Calculated properties

Compound; Space group; Theory; Electronic DOS in a window of about ±0.4 eV centered on the Fermi energy [states/eV per atom]
TaWMo3P5; P3m1; LDA; 0.401